First-principles data

Q: What does DFT (LDA) give for monoclinic GaNF (C2/m)?
A: The volume is 15 Å³/atom.

Q: What does vdW-DF-C09 give for tetragonal WCrO6 (P4/nmm)?
A: The density of states within about 0.4 eV of the Fermi level is 0.120 states/eV per atom.

Q: What does DFT (LDA) give for hexagonal SbSeCl (P6_3mc)?
A: The volume is 26 Å³/atom.

Q: What does DFT-r2SCAN give for rhombohedral Nb2GaAl3 (R-3m)?
A: The shear modulus (Hill average) is 95.53 GPa, the Young's modulus (Hill average) is 236.7 GPa, the elastic constant C11 is 272.6 GPa, the elastic constant C12 is 87.82 GPa, the elastic constant C13 is 84.95 GPa and the elastic constant C33 is 299.0 GPa.